Computed values

Calculations on the gas-phase dissociative ionization e⁻ + GeF2 → GeF⁺ + F + 2 e⁻ with PBE0-D3(BJ)//ωB97X-D3(BJ) (remark: not checked against measurements) yield an E$_{th}$ (thermochemical, 0 K) of 13.07 eV. Calculations on the gas-phase dissociative ionization e⁻ + CaMe → Ca⁺ + CH3 + 2 e⁻ with B2GP-PLYP-D3(BJ)//ωB97X-D3(BJ) (remark: not checked against measurements) yield an E$_{th}$ (thermochemical, 0 K) of 7.39 eV. Calculations on a Zn atom (bonded to 5 O; 2.75 Å from the defect) at interstitial H (charge +1; as a hydroxyl; nearest metals Zn at 2.6 Å, Zn at 2.6 Å, In at 2.6 Å, Zn at 2.8 Å and Zn at 2.8 Å) in a-InGaZnO (In:Ga:Zn = 5:1:6) with LAK on r²SCAN geometries (remark: such values missed their lab check; a learned potential made the glass; includes a lasting rearrangement of the glass) yield a nuclear quadrupole coupling constant C_Q of ⁶⁷Zn of 11.0 MHz. Calculations on an ordered monolayer of the thiol C11H24S (R-SH → RS* + H*, R = undecyl, H* on a surface anion) on bare monoclinic HfO$_2$(001) substrate with BEEF-vdW on rev-vdW-DF2 geometries (remark: this kind of calculation missed its lab check; at one density or more, includes a rearrangement of the surface) yield a surface coverage giving the lowest energy per molecule, out of 2.53 and 3.79 of 2.53 molecules/nm². Calculations on SrRh2Ge2 (I4/mmm) (r2SCAN structure) with HSE06 + Boltzmann transport with a constant mean free path (remark: not checked against measurements) yield a [ρ(B) − ρ(0)]/ρ(0) (orbital, B ⊥ J, mean of three axes, Bλ = 100 T nm) of 0.38 %, a [ρ(B) − ρ(0)]/ρ(0) (orbital, B ⊥ J, mean of three axes, Bλ = 1000 T nm) of 13 %, a three-axis-averaged longitudinal orbital magnetoresistance at Bλ = 100 T·nm of 0.11 % and a three-axis-averaged longitudinal orbital magnetoresistance at Bλ = 1000 T·nm of 3.6 %. Calculations on the decomposition of H$_2$O* to OH* + H* over aluminum-terminated RuAl(100) with preadsorbed oxygen (20.5 atoms/nm²) (1.07 nm² of surface per periodic cell) with RPBE//rev-vdW-DF2 (remark: the surface itself rearranges; the layer has a lower arrangement that the search missed; the barrier may be too high, as the path starts above the reactants' lowest state; the layer rearranges into a higher form than its reference, and a lower one may exist; may include a further rebuilding of the surface) yield an activation barrier relative to the adsorbed reactant of 2.18 eV. With HSE06 on r²SCAN geometries, we obtain for an In atom (bonded to 5 O; 2.65 Å from the defect) at interstitial H (charge -1; as a hydroxyl; nearest metals Zn at 2.5 Å, In at 2.7 Å, Zn at 2.7 Å, Ga at 3.0 Å and Zn at 3.2 Å) in low-density a-InGaZnO$_4$ (ρ = 5.24 g/cm³) (remark: such values missed their lab check, which had only other elements; a learned potential made the glass; metals trap two of the electrons, and in HSE06 such forms are almost never as stable as charge +1; includes a lasting rearrangement of the glass; the sign means little, as η is near 1) a quadrupole coupling constant C_Q of ¹¹⁵In of -146 MHz. Calculations on Mo_Si-V_Si pair in Mo$_5$Si$_3$ (pentamolybdenum trisilicide) (#140) with r²SCAN + transition-state theory with r²SCAN vibrations (remark: this method missed its lab check on diffusion in compounds; a lower path may exist) yield a log10 of the defect diffusivity in the basal plane in cm²/s at 300 °C of -37.4. With scalar-relativistic r²SCAN, we obtain for the isolated neutral Se–Sb diatomic system (most stable electronic state found) an E(HOMO) at a distance of 1.3 Å of -2.89 eV, an E(HOMO) at a distance of 1.4 Å of -3.02 eV, an E(HOMO) at a distance of 1.5 Å of -3.17 eV, an E(HOMO) at a distance of 1.6 Å of -3.33 eV, an E(HOMO) at a distance of 1.8 Å of -3.70 eV and an E(HOMO) at a distance of 2 Å of -4.10 eV. With DD-RSH-CAM, we obtain for Si on S's site in zinc-blende CdS (F-43m) a (4+/2+) charge transition level above the VBM of 1.33 eV, a (4+/2+) charge transition level below the CBM of 1.35 eV, a (2+/0) charge transition level above the VBM of 1.69 eV, a (2+/0) charge transition level below the CBM of 0.99 eV, a (0/1-) charge transition level above the VBM of 2.02 eV and a (0/1-) charge transition level below the CBM of 0.66 eV. Calculations on the reaction MoOCl4 → MoOCl3* + Cl* at a full inhibitor layer of butylphosphonic acid (bound by BuPO3H2 → PC4H10O3* + ½ H2; 5.6 per nm²), less one molecule per cell, on bare TiN(100) (1.78 nm² cell) with rev-vdW-DF2//r²SCAN+rVV10 (remark: not checked against measurements; a product has no bond to the surface, and might desorb) yield an energy change of reaction from isolated reactants to adsorbed products of -1.56 eV. With r²SCAN-D4/SMD//B3LYP-D4, we obtain for the aqueous cleavage of the Hf-N bond of Hf(OH)3-NH2 (a cluster model of the oxidised surface of a nitride of Hf) by HF with H3O⁺ (3 further explicit waters, etchant at 1 mol/L, its parts already together, a path on which the metal first binds the new group) (remark: this method missed its lab check; includes the metal's uptake of water; the metal may hold too few waters) a relative Gibbs energy of the pre-reactive complex (25 °C, separated reactants as zero) of -167.9 kJ/mol, a Gibbs free energy of the first transition state (Hf-F bond formation) relative to the separated reactants at 25 °C of -129.1 kJ/mol, a ΔG of the intermediate vs. separated reactants (bond intact, new ligand other than H2O on the metal, 25 °C) of -195.5 kJ/mol, a ΔG of TS2 vs. separated reactants (Hf–N cleavage, 25 °C) of -145.2 kJ/mol and a G(product complex) − G(separated reactants) at 25 °C of -209.1 kJ/mol. With transition-state theory on r²SCAN+rVV10, we obtain for an individual Mo ad-atom on Mo(110) whose topmost layer has one in four atoms replaced by Ir (remark: not checked against measurements; the added element's arrangement is assumed; the prefactor is assumed, and may be tenfold off) a rate constant k$_{ex}$(25 °C) per path for exchange with a surface atom of 2e-18 s⁻¹, a rate constant k$_{ex}$(100 °C) per path for exchange with a surface atom of 2.3e-12 s⁻¹, a rate constant k$_{ex}$(250 °C) per path for exchange with a surface atom of 2e-05 s⁻¹ and a rate constant k$_{ex}$(400 °C) per path for exchange with a surface atom of 0.13 s⁻¹. Calculations on BaPt$_2$Ga$_2$ (#14) (r2SCAN-relaxed structure, b < c < a) with r²SCAN + spin-orbit coupling yield a Fermi velocity averaged over the Fermi surface of 3.65 ×10⁵ m/s. With r²SCAN-D4//ωB97X-D3(BJ), we obtain for the gas-phase dissociative ionization e⁻ + CuCp(OH2) → Cu(OH2) + Cp⁺ + 2 e⁻ (remark: not checked against measurements) an E$_{th}$ (thermochemical, 0 K) of 11.12 eV. With harmonic transition-state theory on r²SCAN+rVV10//rev-vdW-DF2, we obtain for CHCCH* decomposition to CHC* + CH* on an Si-terminated PtSi(011) slab with axes labelled so that b < a < c (remark: the same calculation in rev-vdW-DF2 missed its lab check on barriers; the surface itself rearranges) a common logarithm of the rate constant of the back reaction in s⁻¹ per site, at 300 °C and unit coverages of 1.4. With LAK + Boltzmann transport with a constant mean free path, we obtain for CrB-type niobium monoboride (crystal structure from r2SCAN, cell edges c, a, b in order of increasing length) (remark: the same calculation in r2SCAN missed its lab check) an effective carrier density derived from the magnitude of the averaged Hall coefficient at 295 K of 1.04 ×10²² cm⁻³ and a Hall mobility per nm of mean free path at 295 K of 4.14 cm²/(V s). Calculations on substitutional Ru at the Mo site 5.0 Å below the Si-terminated (112) surface of tetragonal MoSi$_2$ with rev-vdW-DF2 yield a Δz of Ru from the topmost clean-surface atoms (positive outward) of -5.04 Å, a Ru off-centering distance of 0.00 Å, a d$_{min}$(Ru–Si) of 2.60 Å, a d$_{min}$(Ru–Mo) of 3.16 Å, a QTAIM charge of Ru of -0.65 e and a largest atomic displacement in the host lattice of 0.12 Å. Calculations on an As atom (bonded to 4 W of the surface) of reacted AsH3 (split into As (on W) and 3 × H (on W)) on bare (110)-oriented tungsten surface (coverage 0.88 × 10¹⁴ cm⁻²) with RPBE ΔSCF on r²SCAN+rVV10 geometries (remark: not checked against measurements; other products may be lower) yield a XPS chemical shift of As 3d5/2 vs. As bonded to 3 H in AsH$_3$(g) (adsorbate-free surface work function added) of -3.89 eV. Calculations on the reaction Pt(CO)$_2$(PH$_3$)(g) + e⁻ → Pt(CO)(PH$_3$)⁻(g) + CO⁺(g) + e⁻ with B2GP-PLYP-D3(BJ)//ωB97X-D3(BJ) (remark: not checked against measurements) yield an E$_{th}$ (thermochemical, 0 K) of 14.97 eV. Calculations on the reaction SiH3SiHSiH3* → SiH3SiH* + SiH3* on Si-terminated NiSi2(111) with harmonic transition-state theory on rev-vdW-DF2 (remark: this method missed its lab check on barriers) yield a log10 of the rate constant of the forward reaction in s⁻¹ at 200 °C of 6.7, a log10 of the rate constant of the forward reaction in s⁻¹ at 300 °C of 7.6, a log10 of the rate constant of the forward reaction in s⁻¹ at 400 °C of 8.2 and a common logarithm of the rate constant of the back reaction in s⁻¹ per site, at 300 °C and unit coverages of 5.1. With r²SCAN+rVV10, we obtain for the reaction GeCl4 → GeCl3* + Cl* on a-Al$_2$O$_3$ with an OH site density of 7.2 sites/nm² (cell footprint 1.11 nm²) (remark: this method missed its lab check on barriers; a lower path may exist; includes a surface proton's move; one patch of a glass that a learned potential made; the saddle may be that of another motion; the slab has a lower form) a reaction barrier from the adsorbed state of 0.85 eV. Calculations on a full inhibitor layer of acetylacetone (enol) (bound by Hacac → C5H7O2* + H*) on pristine C54-TiSi$_2$(001) (1.57 nm² surface unit cell, packing density 2.6 molecules/nm²) with RPBE//r²SCAN+rVV10 (remark: r2SCAN+rVV10 missed its lab check on layers' densities and losses; the slab has a lower form) yield a mean reaction energy per molecule of -1.23 eV and an energy change on re-adsorption of the most loosely bound inhibitor molecule of -0.72 eV. Calculations on interstitial O in zinc-blende GaP (F-43m) (neutral) with r²SCAN yield a distance between O and its nearest P neighbour of 1.57 Å, a distance between O and its nearest Ga neighbour of 1.84 Å, an O–Ga distance to the 2nd nearest Ga atom of 2.75 Å, an O–P distance to the 2nd nearest P atom of 3.01 Å and an O–P distance (3rd nearest P atom) of 3.08 Å.